Computed values

Q: What does r²SCAN+rVV10 give for one Ne atom in low-density amorphous form of SiO₂ (at one cell's bottleneck, in a ring of 9 Si and 9 O atoms, centred 2.68 Å from the nearest atom of the undisturbed glass, closest contact Ne to O 2.74 Å) (remark: the glass is a bond-switching model)?
A: The length of the activated jump is 3.8 angstrom, the largest shift in position of a glass atom from before to after the hop is 0.0 angstrom, the ΔE‡ for that one hop from the shallower to the deeper site (coarser settings) is 0.07 eV and the ΔE‡ for that one hop from the deeper to the shallower site (coarser settings) is 0.07 eV.